Simulation summary

alpha-gallium mononitride, complex formed by a B atom occupying a Ga lattice site and a Li atom occupying a Ga lattice site, charge -2, C1 symmetry, local vibrational mode: the 2nd highest of 8 found about its light atoms by HSE06 at r²SCAN's lattice (remark: further local modes may be missing; may lie within the host's longitudinal optical band) -> harmonic wavenumber 780 cm-1
amorphous In-Ga oxide (In:Ga = 2:1), In atom (neighbours O at 2.20, 2.22, 2.29, 2.31 and 2.38 Å; H at 1.90 Å; nearest metal Ga at 3.31 Å; 1.9 Å from the defect) at an O vacancy holding one H (charge +1; as H on metal; the missing O was bonded to 4 In; nearest metals In at 2.2 Å, In at 2.2 Å, In at 2.4 Å, In at 2.6 Å and In at 3.6 Å) by LAK ΔSCF on r²SCAN geometries (remark: not checked against measurements; a learned potential made the glass; without the cell's charged background, about 0.2 eV higher per unit of positive charge) -> In 3d binding energy relative to the average for indium in the defect-free film 0.58 eV